Formula & Space group & Case & Theory & Remark & Result \\
\hline
amorphous ternary oxide containing indium and zinc in a mole ratio of 1 to 3 & - & Zn atom (bonded to 5 O; 3.51 Å from the defect) at interstitial H (charge +1; as a hydroxyl; nearest metals Zn at 2.3 Å, Zn at 2.5 Å, In at 2.8 Å, In at 2.8 Å and In at 3.0 Å) & HSE06 on r2SCAN geometries & such values missed their lab check; a learned potential made the glass; includes a lasting rearrangement of the glass & ⁶⁷Zn quadrupolar coupling constant C_Q 7.3 MHz \\
CoAl & #221 & anti-site disordering, long-range order parameter S = 0.51 (S = 1 fully ordered, S = 0 fully random), ferromagnetic starting moments & r2SCAN on PBEsol geometries & a cell changed shape, which a film might not allow; this functional tends to overestimate metals' moments & average magnitude of the atomic magnetic moments 0.55 μ_B; maximum magnitude of the on-site magnetic moment 2.10 μ_B \\
aqueous conversion of [WCl2(OH)2(H2O)2] (octahedral, triplet) to [WOCl2(H2O)3] (octahedral, singlet) & - & liquid water as the balancing species & LC-ωPBE-D3(BJ)/SMD//B3LYP-D4 with no outer waters & not checked against measurements & standard Gibbs free energy change at 25 °C 42.0 kJ mol⁻¹ \\
stepped silicon (001)-(2×1) surface, rebonded SB edge structure, all other surface sites capped by Cl & - & reaction Br* + H* → HBr(g) (recombinative desorption) at two neighbouring rebonded atoms at a step's foot (Ge-Br and Ge-H), 4.73 nm² surface cell & r2SCAN+rVV10 & - & change in zero-point energy on reaction to the separated products -0.07 eV \\
a single Zn adatom on Zr(0001) & - & - & transition-state theory on PBEsol & the same calculation in r2SCAN+rVV10 missed its lab check on barriers; only a scale, as the barrier is under 3 kT & k_hop per path along the easiest direction (T = 250 °C) 1.8e+11 s⁻¹; k_hop per path along the easiest direction (T = 400 °C) 3.2e+11 s⁻¹ \\
gaseous FNO & - & name: nitrosyl fluoride & binary-encounter-Bethe (BEB) theory on G0W0 levels//ωB97X-D3(BJ) & this method missed its lab check & maximum total EI cross section 4.17 Å² \\
rhombohedral Bi2Te3 & #166 & Te-site Ge, Wyckoff position 6c, coordinated by 3 Bi and 2 Te at 3.36 Å on average & HSE & a further charge may be stable; this method missed its lab check & highest stable charge q 4 e; minimum stable charge state -2 e \\
AuAl2 & #225 & freestanding 1.49 nm thick membrane with (110) surface orientation, made, number of atomic layers: 7, T: 300 K, transport axis: [1-10] & r²SCAN & not checked against measurements & ballistic conductance per unit width 13.2 G₀/nm; specific ballistic conductance Gb/A 0.687 ×10¹⁵ S/m²; bulk-normalized ballistic conductance per area 0.964; relative conductivity σ/σ_bulk (constant-τ approximation, same τ for both) 0.794 \\
enol-Hacac adsorbed on clean InAs(110) & - & molecularly adsorbed at 0.64 per nm² & ωB97M-V//r2SCAN+rVV10 & the same calculation in r2SCAN+rVV10 missed its lab check & energy of adsorption, negative when adsorption is favorable -1.14 eV \\
the gas-phase reaction RhO2 → Rh + O2 & - & - & transition-state theory on CCSD(T)//PBE0-D3(BJ) with Lindemann falloff & the same calculation in ωB97M-V missed its lab check on main-group rates; the saddle lies below the separated products; a large T1 diagnostic; the program warned about an electronic state; spin-orbit coupling is treated only roughly; a ground state's spin is unsure & log10 k(T, p) in s⁻¹ for T = 300 °C, p = 100 Pa, bath gas N2 -26.5 \\
TiSi2 & #63 & vacancy-mediated migration of Ag, on the Ti site, paired with a V_Ti, axes a < c < b & r²SCAN & not checked against measurements & solute–vacancy binding energy (positive = attractive) 0.28 eV \\
amorphous ternary oxide containing gallium and zinc in a mole ratio of 1 to 1 & - & Zn atom (bonded to 4 O at 1.91 to 2.11 Å) (the lower in coupling of 2 such), quenched sample no. 7, free of defects & HSE06 on r2SCAN geometries & such values missed their lab check; a learned potential made the glass & ⁶⁷Zn quadrupolar coupling constant C_Q 21.7 MHz \\
the reactant complex of the gas-phase protolysis W(CH3O)Cl4 + CH3OH → W(CH3O)2Cl3 + HCl & - & doublet & PBE0-D3(BJ)//ωB97X-D3(BJ) & not checked against measurements; strong spin-orbit coupling is left out & H − H(separated reactants) at 298 K -84.8 kJ mol⁻¹ \\
B1 MgO & - & Mg-site Li complexed with Mg-site Li, charge -1, spin 1/2, about C2v symmetry, nucleus: O with 4 Mg at 2.09 to 2.13 Å and 2 Li at 2.33 to 2.34 Å, with the most spin & HSE & HSE06, which gave the structure, may spread the hole too far & smallest-magnitude principal value of the ¹⁷O hyperfine tensor 70.8 MHz; ¹⁷O A-tensor eigenvalue of intermediate magnitude 70.9 MHz; ¹⁷O A-tensor eigenvalue of largest magnitude -257 MHz; A_iso^core(¹⁷O) 91.9 MHz \\
Si–Si bond scission by OH⁻ in water for the silicon model cluster Si(OH)3–SiF3 & - & microsolvated by 3 extra waters, 1 mol/L etchant, associative route, not the most favorable path found & LC-ωPBE-D3(BJ)/SMD//B3LYP-D4 & this method missed its lab check & largest free energy barrier at 25 °C measured from the reactants or any preceding minimum 62.2 kJ mol⁻¹ \\
adsorbate-free Cu(111) & - & Co atom (bonded to 3 C and N, and to 3 Cu of the surface) of intact adsorbed Co(CO)3(NO), surface concentration Γ = 1.14 nm⁻² & r2SCAN ΔSCF on r2SCAN+rVV10 geometries & its lab check passed, but had no case like this; its calibration, in a metal, may not carry over; less sure for a transition metal in a compound & Co 2p3/2 core-level binding energy relative to EF (calibrated against one experimental peak) 779.60 eV \\